With DFT-PBE, we obtain for rock-salt strontia a calculated E_g^dir of 3.417 eV. As measured, it has a smallest direct gap of 5.79 eV (NaCl structure, 2 K, at X). With DFT-PBE, we obtain for strontium titanium oxide (SrTiO₃) in Amm2 (on the lattice of BaTiO3) a mean NN distance of 2.032 Å and an average Sr-site bond length (12 nearest neighbors) of 2.895 Å.